First-principles data

Task: estimate the r²SCAN result for BiB$_{3}$O$_{3}$S$_{3}$ [R3, #146] (temperature: 300, carriers: electrons, doping: 19).
Answer: Fröhlich scattering fraction for electrons in the impurity-free crystal at 300 K 64 %, inverse electron lifetime due to polar phonons in the impurity-free crystal at 300 K 118.6 per ps, deformation potential Ξ of the conduction band 1.9 eV and clamped-ion permittivity ε$_{∞}$ used for AMSET transport calculations 5.3